DFT results

Task: estimate the DFT-PBEsol result for O segregated at the Σ9 (221)[11̄0] symmetric tilt grain boundary in fcc Rh (areal solute density 1/0.87 nm⁻²) (remark: the same calculation in r2SCAN missed its lab check).
Answer: segregation energy from interstitial solution in bulk rhodium to the energetically most favourable site (negative if bound) -1.23 eV